DFT results

Compound & Symmetry & Functional & Mean distance from the Nb site to its 8 nearest neighbours [Å] \\
\hline
W$_{7}$Nb & P2/m & PBEsol & 2.754 \\